{"compound": "Zr8O3N", "space_group": "C2/m, monoclinic", "method": "DFT-r2SCAN", "remark": "55% if the elements aren't told apart", "Wulff area fraction of the main facet family [%]": 40}
{"compound": "Ti2TcCo", "space_group": "Fm-3m", "system": "(221) surface", "method": "DFT-r2SCAN", "surface energy γ [J/m^2]": 2.89}
{"compound": "Ti4MoIr3", "space_group": "I4/mmm, tetragonal", "system": "oxygen interstitial (O_i)", "method": "DFT-r2SCAN", "remark": "sensitive to the k-mesh", "binding energy Eb of one inserted O atom [eV]": 2.12}
{"compound": "CuAl2-type iron distannide", "method": "DFT-PBEsol", "K0 [GPa]": 107}